Computed values

orthorhombic K2Cd2(SO4)3
functional: r²SCAN
energy separation between the two highest valence bands: 0.00 eV

Cs2SrInSb2 (Ibam)
functional: r2SCAN+rVV10
reflection dip wavelength λ_dip: 440 nm
reflectance at the dip minimum: 30 %

tetragonal CeIrIn5 (P4/mmm)
functional: r²SCAN
enthalpy of formation: -0.52 eV per atom

monoclinic LiCuF5 (C2/c)
functional: r²SCAN
Bader partial charge averaged over Li sites: 0.92 e
Bader partial charge averaged over Cu sites: 1.85 e
Bader partial charge averaged over F sites: -0.55 e